Relaxed structures from a DFT study of an O vacancy near the interface of HfO2/SiO2 on Si(001) (model 2)

They can include metastable forms and reference structures, such as a clean host or a free molecule. Learned potentials proposed many of the starting structures, and made any amorphous part.

A reaction's end (H6Hf33O130Si122), relaxed in r2SCAN:
291
Lattice="10.8885 0 0 0 10.8885 0 -0.2638 -0.329 39.0348" pbc="T T T"
O 7.943 7.947 0.192
O 2.658 2.541 0.347
O 2.735 8.028 0.255
Si 9.012 9.14 0.549
Si 7.344 1.589 0.637
Si 1.639 6.857 0.588
Si 1.568 1.386 0.722
Si 8.963 3.397 0.72
Si 6.831 6.842 0.677
Si 3.84 9.147 0.738
Si 3.742 3.678 0.783
Si 10.765 7.983 1.73
Si 5.452 2.484 1.849
Si 8.017 5.195 1.907
Si 10.761 2.484 1.953
Si 2.659 10.686 2.03
Si 8.081 10.716 2.038
Si 2.609 5.272 2.058
Si 5.359 7.988 2.083
Si 9.454 6.592 3.196
Si 4.081 1.16 3.306
Si 1.199 3.895 3.334
Si 6.684 3.871 3.323
Si 1.209 9.293 3.259
Si 9.508 1.101 3.389
Si 4.011 6.583 3.403
Si 6.691 9.388 3.4
Si 2.651 2.526 4.631
Si 8.103 7.949 4.627
Si 8.084 2.503 4.665
Si 5.351 5.201 4.73
Si 10.751 5.262 4.675
Si 2.591 7.961 4.665
Si 10.829 10.624 4.729
Si 5.334 10.707 4.761
Si 1.316 1.141 6.019
Si 9.418 3.875 6.042
Si 1.252 6.594 6.036
Si 6.74 6.589 6.022
Si 6.727 1.171 6.07
Si 3.974 3.857 6.07
Si 3.951 9.313 6.057
Si 9.434 9.279 6.06
Si 5.36 2.515 7.431
Si 10.815 2.497 7.365
Si 2.611 5.237 7.404
Si 8.065 5.227 7.412
Si 5.349 7.937 7.376
Si 10.794 7.927 7.424
Si 2.623 10.68 7.431
Si 8.067 10.66 7.404
Si 9.447 1.138 8.737
Si 4.003 1.141 8.777
Si 1.263 3.859 8.755
Si 6.717 3.88 8.801
Si 3.99 6.591 8.764
Si 9.426 6.57 8.781
Si 1.255 9.303 8.778
Si 6.701 9.287 8.76
Si 2.645 2.518 10.114
Si 8.114 2.5 10.126
Si 5.341 5.242 10.148
Si 10.768 5.187 10.124
Si 8.065 7.933 10.137
Si 2.642 7.963 10.136
Si 5.346 10.645 10.122
Si 10.744 10.635 10.12
Si 1.247 1.125 11.39
Si 6.754 1.097 11.436
Si 1.242 6.572 11.431
Si 4.009 3.861 11.512
Si 6.707 6.595 11.521
Si 3.997 9.322 11.534
Si 9.39 9.289 11.54
Si 9.45 3.843 11.554
Si -0.028 2.419 12.842
Si 5.434 2.446 12.79
Si 2.593 5.255 12.804
Si 10.782 7.892 12.838
Si 2.57 10.725 12.8
Si 8.029 5.197 12.894
Si 5.398 7.995 12.91
Si 8.007 10.65 12.917
Si 3.963 1.202 14.124
Si 1.25 9.309 14.145
Si 9.453 1.091 14.212
Si 1.343 3.796 14.186
Si 3.98 6.609 14.151
Si 9.398 6.564 14.245
Si 6.715 3.766 14.272
Si 6.641 9.379 14.431
Si 4.928 4.843 15.333
Si 3.306 3.096 15.393
Si 10.554 4.86 15.376
Si 2.827 8.189 15.451
Si 10.557 10.367 15.514
Si 8.355 2.625 15.611
Si 8.284 8.137 15.633
Si 4.886 10.575 15.661
O 9.431 3.813 15.935
O 3.863 9.333 16.044
O 9.433 9.26 16.053
H 0.276 0.062 16.742
O 0.49 5.302 16.688
O 2.063 7.47 16.694
H 5.204 5.163 16.762
O 5.043 0.61 17.019
O 3.515 2.757 17.008
O 8.014 1.91 17.051
O 7.724 7.509 17.076
H 7.932 10.386 17.353
Si 1.177 6.439 17.546
O 7.205 9.934 17.793
Si 4.579 1.914 17.891
O -0.024 7.261 18.239
O 5.951 2.664 18.407
Si 7.471 8.46 18.383
Si 7.471 2.005 18.603
O 2.125 5.62 18.585
H 7.241 0.716 19.225
O 3.666 1.592 19.214
O 3.538 7.696 19.155
O 6.173 8.119 19.315
O 8.761 8.386 19.38
O 8.658 2.657 19.522
O 4.419 10.086 19.488
Si 10.285 7.829 19.62
Si 3 6.284 19.749
Si 4.714 8.555 19.878
O 4.273 5.436 20.219
Si 3.694 0.399 20.266
O 0.487 8.773 20.289
O 10.672 3.94 20.63
O 9.96 6.582 20.653
Si 9.717 2.624 20.79
O 2.221 -0.084 20.857
O 10.71 1.27 20.885
O 6.875 5.763 20.871
O 1.974 6.583 20.992
Si 5.43 5.21 21.325
O 4.307 8.396 21.456
O 4.506 0.766 21.602
O 5.442 3.641 21.68
Hf 1.911 8.588 21.713
O 6.934 10.504 21.68
Si 0.996 0.636 21.816
Hf 8.288 6.735 21.815
Hf 0.319 5.355 21.923
O 8.841 2.595 22.166
O 9.127 8.708 22.197
Si 5.694 0.283 22.536
Si 7.736 9.442 22.628
O 0.649 10.12 22.622
O 6.853 8.04 22.674
O 1.656 1.674 22.82
O 5.1 5.854 22.83
O 9.243 5.517 22.962
O 0.568 7.464 23.015
O 0.045 3.806 23.13
O 2.103 5.098 23.216
O 6.154 1.559 23.439
O 2.919 8.283 23.513
Hf 5.408 3.552 23.627
Hf 4.933 7.803 23.631
O 5.431 10.065 23.727
Hf 9.15 3.428 23.941
Hf 10.359 8.992 24.045
O 8.223 10.198 23.978
Hf 1.668 3.223 24.119
O 3.711 2.761 24.315
O 7.204 4.047 24.265
Hf 1.972 6.671 24.519
O 8.96 7.848 25.002
Hf 6.739 0.433 25.215
O -0.077 2.482 25.23
O 3.835 6.651 25.193
O 8.297 1.935 25.275
O 6.175 7.558 25.305
O 0.657 5.343 25.396
O 0.128 10.371 25.403
O 0.661 7.944 25.654
O 5.21 4.393 25.848
O 9.107 4.552 25.928
O 5.855 1.98 26.125
O 2.095 3.442 26.134
Hf 9.963 6.421 26.127
Hf 9.839 0.912 26.284
Hf 3.93 2.716 26.432
Hf 7.182 3.643 26.384
Hf 7.473 8.603 26.506
O 5.758 10.073 26.455
O 8.257 10.516 26.497
Hf 5.173 6.308 26.754
Hf 0.264 3.789 27.028
O 3.315 0.923 27.183
Hf 1.238 9.511 27.16
O 3.11 8.767 27.288
O 6.854 5.27 27.524
O 8.942 7.587 27.513
O 9.753 2.404 27.685
O 0.059 0.106 27.887
O -0.158 5.629 27.879
O 6.213 7.799 27.878
Hf 4.537 10.1 28.14
O 3.817 6.144 28.23
O 7.254 2.827 28.287
O 3.874 3.412 28.338
O 1.146 2.742 28.506
O 0.762 8.12 28.509
Hf 2.841 1.746 29.149
O 6.481 10.097 29.1
Hf 2.734 7.647 29.236
O 2.376 10.286 29.18
Hf 9.934 7.169 29.305
O 4.66 0.866 29.352
Hf 10.489 1.429 29.438
Hf 6.629 1.296 29.549
Hf 7.175 4.518 29.516
O 8.62 0.755 29.598
O 8.877 5.481 29.748
O 4.419 8.606 29.673
Hf 6.368 8.106 29.939
Hf 4.111 4.69 29.997
O 5.902 6.013 29.988
O 8.511 8.411 30.112
O 5.68 3.19 30.258
O 1.423 1.28 30.511
O 2.694 5.986 30.495
O 2.913 3.196 30.822
O 10.493 10.45 30.782
O 10.468 2.887 31.031
O -0.159 6.483 31.011
O 1.869 8.243 31.047
Hf 1.627 10.214 31.168
Hf 8.517 10.314 31.227
O 7.856 3.836 31.365
O 7.046 1.126 31.488
Hf 9.698 4.756 31.571
O 6.743 9.247 31.678
Hf 1.363 2.736 32.022
O 3.38 10.45 32.031
O 4.939 4.716 32.136
Hf 1.566 6.555 32.236
Hf 6.167 2.874 32.313
O 0.811 4.611 32.476
O 5.432 7.401 32.529
O 1.109 0.736 32.9
O 4.756 1.6 32.926
Si 4.763 6.008 33.128
Si 6.18 8.734 33.119
O 8.858 10.342 33.205
Si 4.194 0.143 33.288
O 9.008 5.414 33.284
O 3.206 6.288 33.336
O 0.604 7.624 33.59
O 5.256 9.889 33.766
O 7.407 8.425 34.139
O 6.615 3.363 34.163
Si 1.653 0.921 34.414
O 1.572 2.619 34.372
O 3.142 0.353 34.548
O 5.625 5.792 34.469
Si 8.554 9.533 34.575
Si 9.247 5.17 34.851
O 10.18 3.827 34.999
Si 0.055 7.659 35.092
Si 6.414 4.574 35.188
O 9.92 8.913 35.213
Si 0.791 3.569 35.523
O 10.059 6.376 35.523
O 0.738 0.397 35.625
O 1.633 4.902 35.747
O 7.882 5.026 35.696
O 7.898 10.383 35.81
O 1.346 7.55 36.11
O 5.488 4.259 36.474
Si 1.93 6.164 36.741
O 0.721 2.659 36.858
O 3.547 6.166 36.936
Si 0.223 1.117 36.994
O 9.513 1.061 37.105
Si 8.342 -0.05 37.292
Si 4.68 5.16 37.539
O 7.109 0.64 38.116
O 1.14 5.86 38.142
O 8.978 9.61 38.167
O 0.856 0.43 38.306
H 9.074 3.458 38.37
O 3.933 4.072 38.45
O 5.751 6.023 38.39
H 4.211 9.41 38.567

A reaction's end (H4Hf33O129Si122), relaxed in r2SCAN:
288
Lattice="10.8885 0 0 0 10.8885 0 -0.2638 -0.329 39.0348" pbc="T T T"
O 7.949 7.963 0.19
O 2.664 2.554 0.345
O 2.742 8.043 0.253
Si 9.019 9.155 0.55
Si 7.351 1.607 0.636
Si 1.647 6.871 0.587
Si 1.572 1.402 0.724
Si 8.969 3.417 0.718
Si 6.836 6.859 0.673
Si 3.846 9.164 0.735
Si 3.744 3.692 0.788
Si 10.773 8 1.73
Si 5.459 2.501 1.85
Si 8.023 5.215 1.907
Si 10.769 2.506 1.952
Si 2.668 10.704 2.03
Si 8.089 10.735 2.037
Si 2.614 5.288 2.06
Si 5.367 8.007 2.079
Si 9.46 6.613 3.199
Si 4.089 1.179 3.308
Si 1.205 3.915 3.339
Si 6.692 3.89 3.322
Si 1.218 9.312 3.257
Si 9.517 1.121 3.385
Si 4.019 6.602 3.399
Si 6.698 9.408 3.398
Si 2.66 2.547 4.634
Si 8.111 7.976 4.63
Si 8.095 2.524 4.66
Si 5.361 5.223 4.727
Si 10.759 5.285 4.68
Si 2.601 7.981 4.659
Si 10.84 10.649 4.724
Si 5.344 10.727 4.762
Si 1.324 1.162 6.021
Si 9.425 3.895 6.042
Si 1.264 6.62 6.037
Si 6.744 6.614 6.021
Si 6.741 1.192 6.066
Si 3.985 3.882 6.07
Si 3.959 9.33 6.053
Si 9.447 9.31 6.059
Si 5.379 2.541 7.424
Si 10.825 2.522 7.368
Si 2.623 5.263 7.406
Si 8.075 5.256 7.406
Si 5.349 7.957 7.381
Si 10.809 7.961 7.42
Si 2.633 10.696 7.425
Si 8.084 10.691 7.407
Si 6.718 9.306 8.747
Si 4.02 1.16 8.754
Si 9.457 1.174 8.752
Si 1.273 3.887 8.755
Si 6.729 3.915 8.797
Si 3.99 6.614 8.783
Si 9.443 6.599 8.767
Si 1.268 9.329 8.788
Si 2.665 2.535 10.088
Si 8.142 2.57 10.134
Si 10.783 5.23 10.122
Si 8.077 7.946 10.123
Si 5.369 10.673 10.095
Si 10.759 10.664 10.128
Si 5.348 5.257 10.158
Si 2.633 7.979 10.165
Si 1.267 1.173 11.382
Si 6.765 1.152 11.393
Si 4.009 3.864 11.508
Si 1.223 6.589 11.485
Si 6.739 6.596 11.519
Si 4.029 9.35 11.507
Si 9.4 9.295 11.524
Si 9.476 3.926 11.584
Si 0.033 2.517 12.835
Si 5.448 2.462 12.785
Si 2.592 5.232 12.822
Si 2.597 10.749 12.758
Si 8.044 10.72 12.834
Si 10.722 7.895 12.899
Si 5.429 8.005 12.868
Si 8.049 5.257 12.976
Si 3.967 1.219 14.11
Si 9.508 1.155 14.111
Si 4.021 6.589 14.092
Si 1.275 9.327 14.076
Si 6.738 3.749 14.292
Si 1.358 3.837 14.308
Si 6.669 9.465 14.305
Si 9.32 6.655 14.443
Si 4.972 4.874 15.338
Si 2.808 8.128 15.344
Si 10.698 10.53 15.422
Si 3.417 3.088 15.451
Si 10.496 4.875 15.486
Si 4.877 10.489 15.54
Si 8.381 2.547 15.604
Si 8.273 8.523 15.739
O 3.869 9.246 15.9
O 9.409 3.76 16.003
O 9.574 9.476 16.01
H 0.469 0.29 16.59
O 2.051 7.422 16.596
H 5.258 5.24 16.755
O 0.353 5.329 16.845
O 5.08 0.299 17.014
O 8.06 1.666 16.959
O 3.916 2.664 16.992
O 7.521 8.593 17.214
Si 1.15 6.506 17.554
Si 4.69 1.597 17.927
O 0.026 7.461 18.212
Si 7.641 1.192 18.48
O 2.141 5.708 18.564
Si 7.605 9.445 18.626
O 6.13 1.858 18.669
O 3.584 1.485 19.14
O 4.046 7.414 19.112
O 8.957 8.886 19.375
O 4.054 9.944 19.425
O 6.377 8.791 19.55
O 8.675 1.862 19.562
Si 10.33 8.041 19.595
Si 3.106 6.238 19.729
Si 4.806 8.601 19.909
Si 3.616 0.348 20.26
O 4.136 5.149 20.299
O 0.588 8.862 20.32
O 9.908 6.711 20.517
O 10.394 3.828 20.556
O 6.738 5.897 20.747
Si 9.63 2.385 20.811
O 2.05 6.665 20.914
O 2.23 -0.068 21.024
O -0.133 1.193 21.038
Si 5.412 5.154 21.292
O 4.608 0.715 21.466
O 4.306 8.417 21.466
O 5.627 3.614 21.686
Hf 8.24 6.77 21.687
Hf 1.956 8.573 21.744
O 7.019 10.553 21.744
Hf 0.207 5.281 21.798
Si 1.018 0.594 21.985
O 8.756 2.457 22.188
O 9.114 8.696 22.227
Si 5.709 0.286 22.525
O 6.833 8.024 22.656
Si 7.723 9.42 22.68
O 0.667 10.069 22.743
O 9.187 5.492 22.774
O 5.083 5.796 22.811
O 1.663 1.636 22.987
O 0.565 7.416 22.974
O -0.016 3.763 23.051
O 2.013 5.085 23.096
O 6.076 1.555 23.474
Hf 5.412 3.591 23.624
Hf 4.925 7.766 23.624
O 2.927 8.255 23.551
O 5.416 10.048 23.693
Hf 9.112 3.351 23.922
Hf 1.616 3.274 24.137
Hf 10.364 8.907 24.055
O 8.168 10.103 24.08
O 3.679 2.871 24.31
O 7.21 4.036 24.284
Hf 1.952 6.611 24.46
O 8.945 7.755 24.99
Hf 6.686 0.407 25.232
O -0.134 2.456 25.207
O 3.814 6.56 25.167
O 8.266 1.889 25.267
O 0.654 5.252 25.338
O 6.145 7.538 25.288
O 0.082 10.289 25.446
O 0.658 7.862 25.627
O 5.223 4.373 25.867
O 9.105 4.515 25.924
Hf 9.976 6.373 26.127
O 5.835 1.956 26.166
O 2.046 3.371 26.157
Hf 9.806 0.864 26.288
Hf 3.914 2.718 26.419
Hf 7.178 3.617 26.403
O 5.717 10.037 26.444
Hf 7.489 8.574 26.469
O 8.214 10.505 26.554
Hf 5.163 6.29 26.746
Hf 0.224 3.739 27.03
O 3.308 0.919 27.188
Hf 1.223 9.485 27.173
O 3.099 8.747 27.276
O 6.851 5.253 27.53
O 8.954 7.563 27.493
O 9.722 2.357 27.682
O 0.052 0.087 27.895
O -0.148 5.59 27.867
O 6.24 7.777 27.854
Hf 4.511 10.097 28.136
O 3.819 6.136 28.232
O 7.247 2.813 28.306
O 3.851 3.412 28.327
O 1.105 2.726 28.528
O 0.749 8.082 28.502
Hf 2.828 1.754 29.141
O 6.455 10.095 29.093
Hf 2.727 7.639 29.235
O 2.353 10.236 29.17
Hf 9.923 7.145 29.301
O 4.631 0.854 29.37
Hf 10.476 1.401 29.449
Hf 7.165 4.508 29.523
O 8.601 0.742 29.618
Hf 6.606 1.281 29.558
O 8.882 5.448 29.736
O 4.417 8.591 29.657
Hf 6.371 8.103 29.907
Hf 4.103 4.689 29.994
O 5.901 6.014 29.991
O 8.513 8.403 30.091
O 5.662 3.184 30.258
O 1.428 1.259 30.51
O 2.688 5.98 30.497
O 2.898 3.195 30.811
O 10.484 10.439 30.789
O 10.459 2.859 31.044
O -0.173 6.466 31.011
O 1.856 8.227 31.045
Hf 1.62 10.197 31.172
Hf 8.506 10.301 31.235
O 7.843 3.825 31.371
O 7.017 1.11 31.497
Hf 9.692 4.734 31.571
O 6.748 9.209 31.673
Hf 1.36 2.721 32.022
O 3.373 10.422 32.036
O 4.929 4.714 32.137
Hf 1.554 6.54 32.236
Hf 6.147 2.868 32.316
O 0.803 4.595 32.473
O 5.395 7.403 32.562
O 1.107 0.724 32.905
O 4.714 1.607 32.91
Si 4.744 5.998 33.141
Si 6.172 8.726 33.121
O 8.846 10.338 33.21
Si 4.185 0.139 33.283
O 9.005 5.401 33.281
O 3.183 6.26 33.348
O 0.592 7.62 33.584
O 5.272 9.908 33.755
O 7.397 8.421 34.146
O 6.596 3.343 34.169
Si 1.652 0.913 34.418
O 1.574 2.612 34.372
O 3.139 0.34 34.55
O 5.611 5.772 34.476
Si 8.544 9.528 34.581
Si 9.244 5.16 34.848
O 10.183 3.821 34.997
Si 0.047 7.654 35.088
Si 6.407 4.558 35.193
O 9.912 8.908 35.214
Si 0.794 3.567 35.521
O 10.052 6.37 35.519
O 0.739 0.393 35.632
O 1.633 4.901 35.748
O 7.879 5.009 35.69
O 7.894 10.384 35.814
O 1.341 7.548 36.102
O 5.492 4.254 36.489
Si 1.932 6.166 36.737
O 0.726 2.66 36.859
O 3.55 6.172 36.927
Si 0.223 1.12 36.997
O 9.512 1.07 37.1
Si 8.342 -0.04 37.293
Si 4.684 5.172 37.54
O 7.112 0.654 38.117
O 1.148 5.871 38.143
O 8.984 9.624 38.168
O 0.853 0.44 38.314
H 9.079 3.478 38.368
O 5.755 6.041 38.386
O 3.932 4.094 38.459
H 4.215 9.426 38.563

A reaction's end (H6Hf33O130Si122), relaxed in HSE06:
291
Lattice="10.8885 0 0 0 10.8885 0 -0.2638 -0.329 39.0348" pbc="T T T"
O 7.972 7.949 0.218
O 2.749 8.04 0.298
O 2.69 2.547 0.377
Si 1.659 6.868 0.625
Si 9.034 9.144 0.573
Si 1.596 1.398 0.744
Si 7.372 1.6 0.668
Si 8.987 3.405 0.75
Si 6.852 6.851 0.686
Si 3.764 3.687 0.82
Si 3.86 9.158 0.756
Si 10.787 7.995 1.756
Si 5.481 2.494 1.872
Si 8.04 5.209 1.921
Si 10.792 2.499 1.972
Si 2.689 10.699 2.048
Si 2.631 5.281 2.088
Si 5.386 8.001 2.093
Si 8.109 10.725 2.059
Si 9.477 6.603 3.212
Si 4.112 1.171 3.321
Si 6.715 3.884 3.334
Si 1.238 9.307 3.269
Si 9.542 1.111 3.397
Si 1.223 3.907 3.358
Si 4.043 6.595 3.412
Si 6.717 9.399 3.412
Si 2.684 2.539 4.641
Si 8.132 7.967 4.637
Si 8.12 2.516 4.663
Si 5.385 5.216 4.734
Si 10.777 5.278 4.689
Si 2.624 7.975 4.663
Si -0.024 10.641 4.731
Si 5.365 10.719 4.771
Si 1.349 1.152 6.021
Si 9.447 3.886 6.045
Si 1.288 6.614 6.036
Si 6.768 6.605 6.022
Si 6.767 1.185 6.065
Si 4.011 3.874 6.07
Si 3.981 9.321 6.055
Si 9.473 9.302 6.057
Si -0.037 2.511 7.36
Si 5.406 2.535 7.418
Si 8.097 5.247 7.403
Si 2.648 5.256 7.397
Si 5.373 7.947 7.373
Si 10.837 7.957 7.415
Si 2.656 10.687 7.422
Si 8.112 10.684 7.398
Si 4.046 1.152 8.739
Si 9.484 1.166 8.74
Si 1.302 3.875 8.737
Si 6.748 9.294 8.727
Si 6.754 3.905 8.792
Si 4.016 6.603 8.77
Si 9.472 6.591 8.75
Si 1.294 9.324 8.784
Si 2.696 2.53 10.07
Si 8.173 2.562 10.122
Si 5.37 5.247 10.146
Si 10.812 5.217 10.091
Si 8.106 7.936 10.1
Si 2.663 7.968 10.148
Si 5.403 10.664 10.063
Si 10.784 10.662 10.118
Si 6.791 1.14 11.365
Si 1.292 1.18 11.362
Si 4.036 3.851 11.497
Si 1.253 6.565 11.45
Si 6.771 6.585 11.492
Si 4.074 9.34 11.47
Si 9.422 9.286 11.501
Si 9.508 3.926 11.56
Si 2.643 10.744 12.699
Si 5.483 2.448 12.762
Si 0.07 2.538 12.818
Si 2.618 5.221 12.802
Si 10.743 7.862 12.845
Si 5.474 8 12.835
Si 8.061 10.709 12.806
Si 8.074 5.243 12.949
Si 4.072 6.571 14.041
Si 1.336 9.282 13.967
Si 3.996 1.204 14.072
Si 9.525 1.169 14.053
Si 6.781 3.725 14.27
Si 1.389 3.85 14.317
Si 6.698 9.451 14.291
Si 9.343 6.643 14.404
Si 10.755 10.508 15.246
Si 5.01 4.855 15.292
Si 2.85 8.102 15.274
Si 3.453 3.075 15.409
Si 10.509 4.885 15.491
Si 4.894 10.473 15.504
Si 8.421 2.525 15.6
Si 8.333 8.525 15.707
O 3.882 9.233 15.848
O 9.653 9.465 15.868
O 9.444 3.742 15.984
H 0.598 0.286 16.373
O 2.082 7.358 16.489
H 5.284 5.227 16.709
O 3.95 2.647 16.944
O 0.264 5.409 16.873
O 5.09 0.278 16.975
O 8.117 1.639 16.954
O 7.662 8.628 17.217
Si 1.151 6.563 17.517
H -0.022 -0.137 17.832
Si 4.718 1.581 17.884
O 0.118 7.651 18.122
Si 7.679 1.171 18.472
O 2.11 5.752 18.54
O 10.255 10.51 18.535
O 6.16 1.827 18.616
Si 7.627 9.435 18.651
O 3.611 1.485 19.096
O 4.067 7.387 19.062
H 10.559 0.077 19.335
O 3.952 9.926 19.366
Si 10.39 8.096 19.538
O 6.313 8.852 19.489
O 8.645 1.882 19.584
O 8.786 8.594 19.559
Si 3.106 6.24 19.703
Si 4.754 8.614 19.852
Si 3.622 0.352 20.22
O 4.112 5.128 20.271
O 10.071 6.691 20.364
O 0.565 8.914 20.375
O 10.416 3.75 20.634
O 6.676 5.952 20.63
Si 9.632 2.331 20.827
O 10.743 1.087 20.927
O 2.089 6.716 20.885
O 2.252 -0.015 21.03
Si 5.413 5.164 21.24
Hf 8.224 6.98 21.321
O 4.668 0.684 21.384
O 4.264 8.449 21.408
O 5.664 3.637 21.67
Hf 1.999 8.577 21.734
Hf 0.095 5.333 21.789
O 7.06 10.602 21.862
Si 1.004 0.594 21.961
O 8.831 2.306 22.237
O 9.103 8.798 22.313
Si 5.677 0.283 22.542
O 9.095 5.742 22.474
O 6.8 8.024 22.545
O 5.069 5.79 22.766
Si 7.663 9.399 22.773
O 0.719 10.093 22.775
O 1.509 1.759 22.898
O 0.594 7.415 22.961
O 1.951 5.078 23.075
O 10.685 3.986 23.241
O 5.953 1.549 23.523
O 2.94 8.222 23.53
Hf 5.368 3.651 23.605
Hf 4.936 7.76 23.598
O 5.32 10.019 23.654
Hf 9.041 3.189 23.993
Hf 10.406 8.841 24.029
Hf 1.512 3.32 24.145
O 3.616 2.969 24.302
O 7.188 3.963 24.294
O 7.928 9.933 24.276
Hf 1.972 6.586 24.445
O 8.996 7.687 24.962
O 10.672 2.375 25.207
O 3.827 6.556 25.157
O 6.145 7.538 25.246
Hf 6.568 0.396 25.295
O 8.191 1.811 25.343
O 0.731 5.218 25.413
O -0.007 10.217 25.474
O 0.679 7.814 25.609
O 5.21 4.402 25.857
O 9.09 4.471 25.919
Hf 10.002 6.32 26.126
O 5.769 1.981 26.223
O 1.956 3.227 26.158
Hf 9.751 0.795 26.351
Hf 3.875 2.786 26.405
Hf 7.132 3.608 26.428
Hf 7.565 8.561 26.36
O 5.603 10.053 26.465
O 8.138 10.496 26.652
Hf 5.171 6.334 26.754
Hf 0.177 3.681 27.057
O 3.065 8.808 27.237
Hf 1.169 9.411 27.181
O 3.312 1.016 27.291
O 6.816 5.239 27.547
O 9.002 7.56 27.451
O 9.709 2.301 27.718
O 6.33 7.789 27.792
O 0.054 0.052 27.921
O 10.675 5.523 27.883
Hf 4.436 10.162 28.164
O 7.233 2.815 28.331
O 3.834 3.55 28.308
O 3.837 6.237 28.253
O 0.736 7.984 28.485
O 1.067 2.751 28.589
O 6.422 10.153 29.089
Hf 2.881 1.943 29.182
O 2.307 10.016 29.225
Hf 9.912 7.107 29.299
Hf 2.709 7.738 29.287
O 4.574 0.873 29.468
Hf 10.502 1.375 29.489
Hf 7.152 4.507 29.541
Hf 6.583 1.284 29.591
O 4.462 8.615 29.627
O 8.597 0.773 29.69
O 8.861 5.441 29.775
Hf 6.419 8.162 29.818
Hf 4.127 4.82 30.01
O 5.928 6.062 29.993
O 8.552 8.444 30.053
O 5.627 3.225 30.265
O 1.515 1.254 30.507
O 2.709 6.064 30.536
O 2.885 3.312 30.817
O 10.495 10.494 30.837
O -0.177 6.426 31.015
O 10.485 2.832 31.08
O 1.793 8.232 31.115
Hf 1.631 10.2 31.214
Hf 8.513 10.312 31.27
O 7.83 3.8 31.378
O 6.965 1.112 31.529
Hf 9.687 4.704 31.592
O 6.786 9.146 31.674
Hf 1.386 2.732 32.04
O 4.949 4.78 32.146
O 3.373 10.371 32.098
Hf 6.11 2.89 32.322
Hf 1.534 6.529 32.27
O 0.787 4.58 32.5
O 5.31 7.463 32.688
O 1.148 0.755 32.933
O 4.627 1.657 32.866
Si 6.173 8.755 33.138
Si 4.72 6.021 33.196
O 8.842 10.341 33.244
Si 4.191 0.17 33.29
O 9.005 5.353 33.309
O 3.148 6.208 33.392
O 0.564 7.581 33.627
O 5.351 10.011 33.739
O 6.541 3.317 34.19
O 7.385 8.436 34.175
Si 1.686 0.933 34.45
O 1.591 2.625 34.413
O 5.595 5.754 34.517
O 3.173 0.364 34.582
Si 8.538 9.527 34.61
Si 9.235 5.131 34.877
O 10.188 3.807 35.043
Si 0.02 7.63 35.125
Si 6.385 4.531 35.216
O 9.9 8.894 35.239
Si 0.799 3.56 35.561
O 10.015 6.354 35.554
O 0.771 0.395 35.654
O 7.865 4.957 35.703
O 1.625 4.895 35.799
O 7.902 10.383 35.849
O 1.313 7.531 36.14
O 5.481 4.242 36.522
Si 1.925 6.162 36.776
O 0.735 2.65 36.893
Si 0.247 1.108 37.02
O 3.542 6.168 36.966
O 9.539 1.048 37.128
Si 8.359 -0.048 37.322
Si 4.686 5.173 37.568
O 7.138 0.652 38.151
O 1.15 5.871 38.187
O 8.995 9.615 38.198
O 0.88 0.435 38.337
H 9.094 3.459 38.398
O 5.765 6.044 38.402
O 3.952 4.104 38.506
H 4.221 9.412 38.576
